Simulation summary

According to DFT-PBEsol, orthorhombic potassium zirconium sulfide (K₂ZrS₃) [No. 36] has a band gap temperature coefficient near 300 K at fixed lattice of -0.712 meV/K, a PBEsol high-frequency dielectric constant of 4.5, a PBEsol static relative permittivity ε_r of 10.1 and a PBEsol mean polar optical phonon energy of 29 meV.